formula & system & method & remark & intrinsic coercive field from the maximum slope of the switching path, forward [MV/cm] & backward-switching intrinsic Ec, from the steepest gradient of the energy–polarization path [MV/cm] \\
\hline
polar orthorhombic (Pca21) HfO2 with Y on 12.5% of the cation sites and compensating vacancies on 3.12% of the O sites, with the dopants clustered on neighbouring sites & stress-free, Hf28Y4O62 cell, uniform polarization reversal through the tetragonal structure & DFT (PBEsol) & the same calculation in r2SCAN+rVV10 missed its lab check; real films switch at far lower fields & 17.4 & 5.9 \\